Computed values

| Compound | Space group | System | Functional | Remark | m_e* [m0] |
|---|---|---|---|---|---|
| Rb2LiIrH6 (rubidium lithium iridium hydride) | P-3m1, no. 164 | - | HSEsol+SOC | - | 0.98 |
| BaPbCa2SbBiS | I4mm, no. 107 | - | DFT (r2SCAN) | - | 0.33 |
| Al2S2Se | C2/m, no. 12 | sheet, layer count 1 | DFT (LDA) | - | 0.87 |
| BeSiAs2 | Pmn2_1, no. 31 | - | hybrid DFT (HSE06) | - | 0.32 |
| MoWSSe3 | P2_1/m, no. 11 | sheet, layer count 1 | r²SCAN+D3(BJ) | - | 0.42 |
| Hf2Pt2InSb (hafnium platinum indium antimonide) | I-42d, no. 122 | - | mBEEF | doubtful | 0.80 |
| ordered AlP0.4As0.6 | C2, no. 5 | - | DFT-PBEsol | doubtful | 0.31 |
| TlLi2AsSe4 | I-42m, no. 121 | - | MS-PBEl | - | 0.98 |
| CdHfN2 (cadmium hafnium nitride) | P3m1, no. 156 | - | DFT-PBEsol | - | 0.21 |
| HgZn2S3 | P21 | - | r²SCAN+D3(BJ) | - | 0.16 |
| CdI2-type CaI2 | P-3m1 | sheet, 1 layer | HSE06+D3 | - | 0.57 |
| Ba-Mg-Bi compound Ba2MgBi2 | Ibam, no. 72 | - | DFT (LDA) | - | 0.07 |
| Zn6S5Te | C2, no. 5 | - | DFT-PBEsol | - | 0.15 |
| In2S2Se | R-3m, no. 166 | - | HSEsol | - | 0.25 |
| Ca2BiF | P21/c | - | DFT-PBEsol | - | 0.13 |
| Ba4Ca3MgGe4 (barium calcium magnesium germanide) | Pm, no. 6 | - | DFT (r2SCAN) | - | 0.31 |